| Crystal | Symmetry | System | Method | Remark | Density of states within about 0.4 eV of the Fermi energy [states/eV per atom] |
|---|---|---|---|---|---|
| NiAsSe | #198 | - | DFT-PBE | - | 0.494 |
| Sr3TiMoO7 | I4mm | - | optB88-vdW | - | 0.235 |
| Ti2WAl9 | P4/mmm | -2.4% uniaxial strain along [001], other dimensions held | DFT-PBEsol | - | 0.594 |
| Ge2InSb3Se8 | #21 | - | DFT-r2SCAN | - | 0.211 |
| Sc2TeSe | P3m1 | - | DFT (LDA) | - | 0.582 |
| W2Ge | #72 | - | DFT-r2SCAN | - | 0.630 |
| AlTaSe4 | P-6m2 | on the lattice of AlTaS4 | PBE+rVV10L | - | 0.565 |
| ordered Nb0.75Ta0.25O2 | #21 | at 16 GPa | LAK | doubtful: the average over energy may be far from the value at the Fermi level itself, and can even change the other way | 0.142 |